Simulation summary

Ga6Pd4Y in P-6m2; DFT (r2SCAN); mean Bader effective charge QB of Y 1.78 e; mean Bader effective charge QB of Pd -0.94 e; mean Bader effective charge QB of Ga 0.33 e
La2NdO6Rb3 in C2/m; hybrid DFT (HSE06) (remark: 4f levels left out); theoretical direct gap Eg^dir 4.86 eV